LDA predicts that Ag$_2$BeI$_4$ (space group I$\bar{4}$2m) has an electron effective mass of 0.23 m₀. HSE06 gives Ca$_3$WO$_6$ (tricalcium tungstate) (space group C2/m) (+3% uniaxial strain along [100], other dimensions held) a calculated E$_g$ (direct) of 4.533 eV. r²SCAN+rVV10 gives LuNi2Si2 (space group I4/mmm) an electronic density of states near the Fermi level (within about 0.2 eV) of 0.575 states/eV per atom. r²SCAN predicts that AgCuAl2Te4 (space group I-4) (biaxially strained by +3% in the (100) plane) has an E$_{strain}$ of 9.704 meV atom⁻¹ and a mean in-plane stress (negative in compression) of 1.743 GPa. LDA predicts that Bi$_2$Ti$_4$Sb$_5$As (space group Amm2) has an electronic density of states near the Fermi level (within about 0.4 eV) of 0.477 states/eV per atom. r²SCAN+D3(BJ)-ATM predicts that ThNa$_2$BrCl$_5$ (space group Cm) has a static k value of 4.8. PBEsol predicts that ZnCd$_2$MgS$_4$ (space group Pm) has a direction-averaged hole mass m$_h$ (harmonic mean) of 0.461 m₀, a G$_H$ of 20.28 GPa, a modulus of elasticity (Hill average) of 55.01 GPa, a maximum zone-centre phonon frequency ω$_{max}$ of the modelled cell of 354.0 cm-1, a Voigt-Reuss-Hill Poisson ratio ν$_{VRH}$ of 0.356 and a longitudinal sound velocity v$_l$ (polycrystalline) of 4.730 km s⁻¹. HSE06 gives Al$_3$In$_2$P$_2$Sb$_3$ (space group R3m) a calculated band gap of 0.19 eV. PBEsol predicts that Al$_2$Te$_3$ (aluminum telluride) (space group Cc) (at 1.5 GPa) (remark: without LO-TO splitting) has a highest Γ-point phonon frequency of 360 cm-1. r²SCAN predicts that Pd$_7$Ti (space group I4/mmm) has a ΔE$_f$ of -0.39 eV per atom. HSE06 predicts that CuRhZr$_4$ (space group Cmmm) has a lowest q = 0 optical phonon frequency ν$_{opt}$ (minus sign if imaginary) of 86.88 cm-1. HSE06 predicts that PrSeF (space group P4/nmm) has an electron effective mass of 0.38 m₀. PBEsol predicts that Al$_5$P$_3$As$_2$ (space group R3m) has a v$_t$ (polycrystal) of 3.834 km s⁻¹ and a θ$_D$^el of 457.8 K. PBEsol+DMFT predicts that Cr3CoSn2 (space group P4mm) has a long-time d-shell moment in the paramagnet (maximum over sites) of 3.174 Bohr magnetons and a largest unscreened (instantaneous) d-shell local moment of 3.495 Bohr magnetons. r²SCAN predicts that AlZnCuTi (space group F$\bar{4}$3m) (remark: doubtful: two programs disagree under PBEsol) has an electrical resistivity at 300 K of 22.4 μΩ·cm. rev-vdW-DF2 predicts that L12 Ir$_3$Ti (space group Pm$\bar{3}$m) (+2% biaxial strain in the (001) plane) (remark: without LO-TO splitting) has a highest Γ-point phonon frequency of 208 cm-1. BEEF-vdW gives InYS$_3$ (space group R3c) a ΔE$_f$ of -1.36 eV per atom. rev-vdW-DF2 predicts that Ti$_4$Mg$_2$CN (space group P$\bar{3}$m1) has a ΔE$_f$ of -0.77 eV per atom. r²SCAN gives AuCs$_4$RbP$_2$ (space group R$\bar{3}$m) an average volume per atom of 37.5 Å3/atom. optPBE-vdW predicts that TaIr3Al2 (space group P4/mmm) has an average volume per atom of 14.6 Å3/atom. PBEsol gives Rh$_2$Mo$_5$Ta (space group P$\bar{4}$m2) an average volume per atom of 15.3 Å3/atom. PBEsol gives AlK$_2$F$_6$ (space group P$\bar{3}$m1) a calculated band gap of 0.00 eV. TASK predicts that Al$_4$InSb$_4$As (space group R3m) has an electron effective mass of 0.16 m₀. BLYP predicts that BiSnBa$_2$O$_6$ (space group Fm$\bar{3}$m) has an electronic density of states near the Fermi level (within about 0.2 eV) of 0.114 states/eV per atom. SevenNet-l3i5 (machine-learned potential) predicts that Ti$_3$NbC$_2$Si$_2$ (space group Pmm2) has a lowest q = 0 optical phonon frequency ν$_{opt}$ (minus sign if imaginary) of 92.63 cm-1. HSE06 gives In$_5$N$_3$As$_2$ (space group C2) a ΔE$_f$ of 0.04 eV per atom. HSE12 gives In2GaSb3 (space group P3m1) a calculated band gap of 0.39 eV. RPA@r²SCAN predicts that Na2SrSbH (space group P4/mmm) has a ΔE$_f$ of -0.72 eV per atom. LDA gives Ga3Al2N3Sb2 (space group R3m) (remark: doubtful) an electronic density of states near the Fermi level (within about 0.2 eV) of 0.214 states/eV per atom. MACE-MPA-0 (machine-learned potential) predicts that Al$_2$FeMn (space group P4/mmm) has a single-crystal elastic constant C44 of 133.1 GPa, a Voigt-Reuss-Hill Poisson ratio ν$_{VRH}$ of 0.251, a longitudinal sound velocity v$_l$ (polycrystalline) of 6.338 km s⁻¹, a v$_t$ (polycrystal) of 3.654 km s⁻¹ and a θ$_D$^el of 521.3 K. MACE-MPA-0 (machine-learned potential) predicts that Cr2MoVN4 (space group P3m1) has a single-crystal elastic constant C44 of 132.2 GPa, a Voigt-Reuss-Hill Poisson ratio ν$_{VRH}$ of 0.298, a longitudinal sound velocity v$_l$ (polycrystalline) of 8.432 km s⁻¹, a v$_t$ (polycrystal) of 4.520 km s⁻¹ and a θ$_D$^el of 723.5 K. r²SCAN gives NbTa$_3$Hf$_2$C$_6$ (space group P$\bar{3}$m1) a ΔE$_f$ of -0.90 eV per atom.